Calculated properties

compound; symmetry; case; method; minimum B-Cu distance [Å]; minimum B-Al distance [Å]; d(B–V_Cu) with the vacancy at the nearest ideal Cu site [Å]
copper dialuminide; I4/mcm; one B atom captured by the Cu monovacancy, boron with 2 Cu and 8 Al in its coordination shell; r²SCAN; 2.28; 2.52; 0.00